Calculated properties

Formula  System  Functional  Remark  Log10 of the rate constant of crossing the barrier in s⁻¹ (from the adsorbed state, 100 °C)  Log10 of the rate constant of crossing the barrier in s⁻¹ (from the adsorbed state, 200 °C)  Log10 of the rate constant of crossing the barrier in s⁻¹ (from the adsorbed state, 300 °C)  Log10 of the rate constant of crossing the barrier in s⁻¹ (from the adsorbed state, 400 °C)
(0001) surface of β-Si$_{3}$N$_{4}$ covered with NH$_{2}$ (6.0 nm⁻²) and NH (6.0 nm⁻²)  reaction N-H* + Si(NCO)4 → N-Si(NCO)3* + HNCO (first ligand exchange), 1.50 nm² cell  transition-state theory on HSE06-D3(BJ)//r²SCAN+rVV10 with a ωB97M-V cluster correction  r2SCAN+rVV10 missed its lab check on barriers  9.9  10.5  10.8  11.1